Im-3m Nb(110)/Fm-3m YN(100) stack | r2SCAN+rVV10 (remark: this method failed a lab check: work of separation) | work of separation (WoS) 2.05 J m-2
P-4m2 InGaAs2(100) [zincblende (110)]/Cmce Ba2PdF6(100) stack | r2SCAN+rVV10 | work of separation (WoS) 0.851 J m-2 | minimum distance across the interface d_min 2.20 angstrom | dipole-induced potential shift at the interface 1.13 eV
Fm-3m LiI(100) on P21/c As2Se3(010) | r2SCAN+rVV10 | work of separation (WoS) 0.263 J m-2 | minimum distance across the interface d_min 3.05 angstrom | dipole-induced potential shift at the interface -0.00852 eV
P-31c Ti3O(10-10) on Pna21 ZnSiN2(100) | r2SCAN+rVV10 (remark: this method failed a lab check: work of separation) | work of separation (WoS) 3.14 J m-2
Fm-3m YSb(100)/Fm-3m KCl(100) stack | r2SCAN+rVV10 (remark: this method failed a lab check: work of separation) | work of separation (WoS) 0.604 J m-2
P6/mmm Li3N(11-20) on Pnnm RuSb2(010) | r2SCAN+rVV10 | work of separation (WoS) 1.19 J m-2 | minimum distance across the interface d_min 2.09 angstrom | dipole-induced potential shift at the interface -3.34 eV
Fm-3m Au(111)/P3121 Se(10-10) stack | r2SCAN+rVV10 (remark: this method failed a lab check: work of separation) | work of separation (WoS) 0.658 J m-2
Fm-3m TiN(100)/Pnma ThS2(100) stack | r2SCAN+rVV10 (remark: this method failed a lab check: work of separation) | work of separation (WoS) 0.892 J m-2
P63/mmc Dy(0001)/Ibam SiSe2(010) stack | r2SCAN+rVV10 (remark: this method failed a lab check: work of separation) | work of separation (WoS) 2.15 J m-2
P-6m2 MoP(10-10)/P21 HfZrO4(001) [ferroelectric hafnia (100)] stack | r2SCAN+rVV10 (remark: this method failed a lab check: work of separation) | work of separation (WoS) 0.831 J m-2
F-43m GaP(110) on Fm-3m CeO2(110) | r2SCAN+rVV10 | work of separation (WoS) 1.46 J m-2 | minimum distance across the interface d_min 1.91 angstrom | dipole-induced potential shift at the interface 2.27 eV
I4/mmm ZrAl3(001)/R32 Ni3S2(10-11) stack | r2SCAN+rVV10 | work of separation (WoS) 2.62 J m-2 | minimum distance across the interface d_min 2.47 angstrom | contact potential difference (CPD) -0.474 eV
Cmcm ZrSi(001)/C2/c Cu6Sn5(100) stack | r2SCAN+rVV10 | work of separation (WoS) 2.35 J m-2 | minimum distance across the interface d_min 2.34 angstrom | contact potential difference (CPD) -0.898 eV
P63/mmc Tl(0001)/Fm-3m Ac(111) stack | r2SCAN+rVV10 | work of separation (WoS) 1.47 J m-2 | minimum distance across the interface d_min 3.33 angstrom | contact potential difference (CPD) 0.548 eV
Ibam Ba2ZnBi2(011)/P21/m ZrSe3(001) stack | r2SCAN+rVV10 | work of separation (WoS) 0.986 J m-2 | minimum distance across the interface d_min 2.63 angstrom | dipole-induced potential shift at the interface -1.28 eV
I-42d CaGeN2(110) on R-3m Sb2Te3(0001) | r2SCAN+rVV10 | work of separation (WoS) 0.379 J m-2 | minimum distance across the interface d_min 3.22 angstrom | dipole-induced potential shift at the interface -0.269 eV